DFT results

Q: What does ωB97X-D3(BJ) give for the gas-phase ligand exchange CrO2Cl2 + AlI3 → CrO2ClI + AlClI2?
A: The Cr-Cl distance (reacting bond in the first reactant) is 2.11 Å, the Cr-Cl Mayer bond order (reacting bond in the first reactant) is 1.05, the Hirshfeld charge on the Cr in the first reactant is 0.70 e, the Al-I distance (reacting bond in the second reactant) is 2.43 Å, the Al-I Mayer bond order (reacting bond in the second reactant) is 1.29 and the Hirshfeld charge on the Al in the second reactant is 0.35 e.